When a GaAlSb2(110) slab [Pca21] (10.6 Å film) is calculated with PBEsol, the E_vac − E_CBM is 4.25 eV.
We ran r2SCAN on a KGaPo2(100) slab [I4/mcm] (8.7 Å film) and found that its E_vac − E_CBM is 3.75 eV.
We ran PBEsol on a Li6AsSb(11-20) slab [P-6m2] (4.5 Å film) and found that its E_vac − E_CBM is 2.47 eV.
We ran HSE06 on a Sr2CoPtO6(100) slab [I4/m] (5.2 Å film) (remark: doubtful) and found that its E_vac − E_CBM is 5.23 eV.
We ran HSE06 on a PbSnSSe(010) slab [Cm] (8.5 Å film) and found that its E_vac − E_CBM is 3.95 eV.
We ran r2SCAN on a BaMg2O3(100) slab [Immm] (3.5 Å film) and found that its E_vac − E_CBM is 1.52 eV.
When the (010) surface of CuAlSeTe [Cc] (4.1 Å film) is calculated with mTASK, the E_vac − E_CBM is 2.17 eV.
We ran HSE06 on a Cu2GeO3(010) slab [Cc] (15.9 Å film) (remark: doubtful: the cells may differ in a second way, such as a distortion that only some of them made, so their differences needn't come from the stated change) and found that its E_vac − E_CBM is 4.73 eV.